Calculated properties

According to r2SCAN, MnNi4Pt in Cmmm has a ρλ along the worst axis of 11.3 ×10⁻¹⁶ Ω m² and a spin polarisation of the current of 69 %.
At the r2SCAN level, orthorhombic La2Cu3In5 in Ibam, #72 shows a ρλ along the worst axis of 19.4 ×10⁻¹⁶ Ω m².
At the r2SCAN level, orthorhombic Ti3PtC in Cmcm, #63 shows a ρλ along the worst axis of 45.5 ×10⁻¹⁶ Ω m².
At the r2SCAN level, tetragonal Pd2Ge in P4/nmm, #129 shows a ρλ along the worst axis of 45.0 ×10⁻¹⁶ Ω m².
According to r2SCAN, Ca3AgSn in Cmcm has a ρλ along the worst axis of 53.3 ×10⁻¹⁶ Ω m².
At the r2SCAN level, orthorhombic Fe3Pt5 in Cmmm, #65 shows a ρλ along the worst axis of 23.3 ×10⁻¹⁶ Ω m².
According to r2SCAN+rVV10, monoclinic La6Bi3As2Se in C2/m, #12 has a ρλ along the worst axis of 56.7 ×10⁻¹⁶ Ω m².
According to r2SCAN+rVV10, tetragonal LaRuGeO in P4/nmm, #129 has a ρλ along the worst axis of 585 ×10⁻¹⁶ Ω m².
According to r2SCAN+rVV10, trigonal Y3BiSb2 in P-3m1, #164 has a ρλ along the worst axis of 72.8 ×10⁻¹⁶ Ω m².
At the r2SCAN level, tetragonal HfZrAuIn in P4mm, #99 shows a ρλ along the worst axis of 22.0 ×10⁻¹⁶ Ω m².
According to r2SCAN, LuAl in Pbcm has a ρλ along the worst axis of 30.5 ×10⁻¹⁶ Ω m².
At the r2SCAN level, Y3ScCu4 in P4/mmm shows a ρλ along the worst axis of 16.8 ×10⁻¹⁶ Ω m².
At the r2SCAN level, tetragonal NiRh2Cu in I-4m2, #119 shows a ρλ along the worst axis of 13.1 ×10⁻¹⁶ Ω m².
According to r2SCAN, monoclinic La6Co3In in P2_1/m, #11 has a ρλ along the worst axis of 73.4 ×10⁻¹⁶ Ω m².
At the r2SCAN level, tetragonal BaAu4Ga4 in P4_2/nmc, #137 shows a ρλ along the worst axis of 22.6 ×10⁻¹⁶ Ω m².
According to r2SCAN+rVV10, rhombohedral CaHfSb2 in R-3m, #166 has a ρλ along the worst axis of 71.2 ×10⁻¹⁶ Ω m².
According to r2SCAN, tetragonal LaAu5Ga2Sn in P4/mmm, #123 has a ρλ along the worst axis of 16.1 ×10⁻¹⁶ Ω m².
According to r2SCAN, Sc2AuZn3 in Fmmm has a ρλ along the worst axis of 19.6 ×10⁻¹⁶ Ω m².
At the r2SCAN level, tetragonal Zr5Ga2Bi in I4/mcm, #140 shows a ρλ along the worst axis of 23.5 ×10⁻¹⁶ Ω m².
According to r2SCAN, Ti5CrFe4 in P4/mmm has a ρλ along the worst axis of 32.0 ×10⁻¹⁶ Ω m² and a spin polarisation of the current of 1 %.
According to r2SCAN, Nb8C2N in C2/m has a ρλ along the worst axis of 17.1 ×10⁻¹⁶ Ω m².
At the r2SCAN+rVV10 level, orthorhombic La4SnSe2S in Imma, #74 shows a ρλ along the worst axis of 32.6 ×10⁻¹⁶ Ω m².
At the r2SCAN level, tetragonal Ca2Pd5InGe2 in P4/mbm, #127 shows a ρλ along the worst axis of 27.1 ×10⁻¹⁶ Ω m².
According to r2SCAN, hexagonal Ta2V3Mn in P6_3/mmc, #194 has a ρλ along the worst axis of 19.4 ×10⁻¹⁶ Ω m².
At the r2SCAN level, tetragonal NbPt9Zn2 in P4/mmm, #123 shows a ρλ along the worst axis of 17.6 ×10⁻¹⁶ Ω m².
According to r2SCAN, hexagonal Zr5SiSb3 in P6_3/mcm, #193 has a ρλ along the worst axis of 36.4 ×10⁻¹⁶ Ω m².
At the r2SCAN level, orthorhombic CaLa2Mg2 in Cmcm, #63 shows a ρλ along the worst axis of 39.6 ×10⁻¹⁶ Ω m² and a spin polarisation of the current of -8 %.
According to r2SCAN, tetragonal SrRu2As2 in I4/mmm, #139 has a ρλ along the worst axis of 23.8 ×10⁻¹⁶ Ω m².
According to r2SCAN, BaPdPt2In4 in R-3m has a ρλ along the worst axis of 59.1 ×10⁻¹⁶ Ω m².
According to r2SCAN+rVV10, Ba3HfP3 in P21/c has a ρλ along the worst axis of 384 ×10⁻¹⁶ Ω m².
At the r2SCAN level, tetragonal YRhSi in P4/nmm, #129 shows a ρλ along the worst axis of 26.6 ×10⁻¹⁶ Ω m² and a spin polarisation of the current of 40 %.
At the r2SCAN level, tetragonal ZrTaCu2Ge4 in P4mm, #99 shows a ρλ along the worst axis of 85.5 ×10⁻¹⁶ Ω m².